compound & space group & case & functional & remark & result \\
\hline
Zr8Ga4CN3 & P-3m1 & neutral C interstitial, 48-atom cell, from the pure elements & DFT-HSE06 & doubtful: it includes the strain energy of another functional's geometry & E_f 2.24 eV \\
orthorhombic CrCoB & Fmmm & neutral antisite Co on the Cr sublattice, 36-atom cell, from the pure elements & MACE-MPA-0 (machine-learned potential) & - & E_f -0.16 eV \\
VP4 & - & (001) slab, about 8 Å thick, with Sb for the outermost P & PBEsol+DMFT & - & largest persistent d-electron local moment in the paramagnet 0.728 μB; instantaneous d-shell moment (maximum over sites) 2.004 μB; quasi-particle mass in units of the bare band mass 1.621 \\
(11-20) rhombohedral Sn2Si7C surface & R3m & 5.8 Å film & DFT-HSE06 & - & calculated energy gap 0.00 eV \\
NaSbS2 & - & (001) slab, about 11 Å thick, with Ag for the outermost Na & HSEsol & - & calculated energy gap 0.80 eV \\
(110) tetragonal CdSn3Se4 surface & P4/mmm & 8.8 Å film & BLYP & doubtful & E_vac − E_F 3.66 eV \\
(10-11) rhombohedral Sr3Bi2 surface & R-3c & 10.4 Å film & PBEsol+D3(BJ) & - & CBM depth below vacuum 2.87 eV \\
orthorhombic Sr2Rh4NiSb3 & C222 & - & DFT-r2SCAN & - & DOS near E_F (about ±0.4 eV) 0.707 states/eV per atom; spin polarization around the Fermi energy -14.18 %; largest local spin magnetic moment μ_spin 0.800 μB \\
hexagonal MgPd2Ga & P63/mmc & Sn atom occupying a Ga lattice site, 1 in 8 & DFT-r2SCAN & - & DOS near E_F (about ±0.4 eV) 0.383 states/eV per atom \\
trigonal TaW2SnS8 & P3m1 & neutral antisite Ta on the W sublattice (site 2 of 2), 36-atom cell, from the pure elements & r²SCAN+rVV10 & - & E_f -1.17 eV \\
monoclinic YAsO & Cm & S atom occupying an O lattice site, 1 in 10 & DFT-HSE06 & doubtful: it includes the strain energy of another functional's geometry & substitution energy E_sub 4.36 eV \\
monoclinic TaWMo2N4 & C2 & - & HSEsol+SOC & - & DOS near E_F (about ±0.4 eV) 0.421 states/eV per atom \\
(010) monoclinic VMo2 surface & P21/m & 10.9 Å film & DFT-HSE06 & - & E_vac − E_F 4.62 eV \\
(110) tetragonal FePt5 surface & P4/mmm & 5.8 Å film & DFT-r2SCAN & - & E_vac − E_F 5.42 eV \\
Ag4Cu & Cmcm & (100) surface, 5.9 Å film & DFT-PBEsol & - & E_vac − E_F 4.44 eV \\
(001) tetragonal Nb2Mo surface & I4/mmm & 19.4 Å film & MACE-MPA-0 (machine-learned potential) & - & surface energy σ 2.08 J m-2 \\
rhombohedral Li2PdTeO6 & R3 & neutral native Pd interstitial, 40-atom cell, from the pure elements & DFT-PBEsol & - & E_f 3.26 eV \\
trigonal GaTeSiAs & P3m1 & - & SevenNet-0+D3(BJ) (machine-learned potential) & doubtful: it relaxed to a cell whose proportions differ from the given one's by over 8% & incompressibility 33 GPa \\
orthorhombic PbFe2HfO6 & Pmn21 & - & r²SCAN+rVV10 & not the ground state & V/N 11.5 Å³ per atom \\
trigonal Ir2RhCo3 & P3m1 & - & DFT-r2SCAN & - & transverse elastic wave velocity in the polycrystal 3.149 km s⁻¹; Debye temperature (elastic) 446.2 K \\
Au2Ag3Zn6 & - & (001) slab, about 10 Å thick (on the ordered crystal's own axes), with Hg for the outermost Au & DFT (LDA) & doubtful & DOS near E_F (about ±0.2 eV) 0.352 states/eV per atom \\
monoclinic ordered Hf0.25Ti0.75Ge0.5Si1.5 & C2 & Sb atom occupying a Ge lattice site (10-fold site), 1 in 6 & DFT-r2SCAN & - & substitution energy E_sub 0.72 eV \\
Ga5P3Sb2 & Imm2 & (100) surface, 8.1 Å film & MS-B86bl & - & CBM depth below vacuum 3.84 eV \\
rhombohedral KNa2AsI6 & R3 & Ge atom occupying an As lattice site, 1 in 4 & DFT-PBEsol & - & total magnetization of the cell 1 μB; largest local spin magnetic moment μ_spin 0.175 μB \\
(110) tetragonal TiPtAu surface & P4/nmm & 9.5 Å film & AM05 & doubtful & DOS near E_F (about ±0.2 eV) 0.630 states/eV per atom \\
(110) tetragonal Ga2AsBi surface & I-42d & 10.6 Å film & DFT-r2SCAN & - & ionization potential 4.62 eV \\
rhombohedral BaCa2Mg2Sn2 & R-3m & - & mTASK & - & DOS near E_F (about ±0.4 eV) 0.113 states/eV per atom \\
Ti2Sn & P63/mmc & Pd substituting for Sn, 1 in 12 & DFT-HSE06 & - & DOS near E_F (about ±0.4 eV) 0.569 states/eV per atom \\
trigonal InSnVBr6 & P312 & Hg atom occupying an In lattice site, 1 in 6 & r²SCAN50 & doubtful & calculated largest E_g near the Fermi energy 2.306 eV; calculated energy of the lowest unoccupied state relative to the highest occupied state 2.306 eV \\
tetragonal ordered YSb2O4Br0.5Cl0.5 & I4/mmm & - & TPSS & - & V/N 15.9 Å³ per atom \\
Zn2Si2P3As & C2 & Se substituting for As, 1 in 4 & DFT-PBEsol & - & substitution energy E_sub 0.46 eV \\
tetragonal MgIn2Ga2 & P4/mbm & - & DFT-PBEsol & - & DOS near E_F (about ±0.2 eV) 0.499 states/eV per atom \\